Within hybrid DFT (HSE06), a neutral Ni vacancy (VNi) (next to 6 Ge, 3 Ni and 4 Pt) in Pt3Ni4Ge4 (P3m1) (33-atom cell, from the pure elements) (remark: doubtful: it includes the strain energy of another functional's geometry) is found to have an E_f of 0.42 eV. Se-site Br (BrSe) in MgAl2Se4 (I-42m) (1 in 20) was studied in DFT (LDA) (remark: doubtful: it includes the strain energy of another functional's geometry), where its substitution energy equals 1.07 eV.